a mean-field microkinetic model on r2SCAN+rVV10//rev-vdW-DF2 (worse than guessing on published processes) run on two-step (AB) thermal ALD of W on single-crystal W(110), A = WCl5, B = B2H6, doses: 10 Pa for 2 s then 100 Pa for 10 s, with 5 s purges (remark: this model missed its lab check; no growth of W, with solid WB favoured; that may be false, as this functional puts deposition too far uphill; the outcome rests on a by-product's vapour pressure, which is very unsure) finished: net W growth per cycle (100 °C) = 0.077 atoms/nm²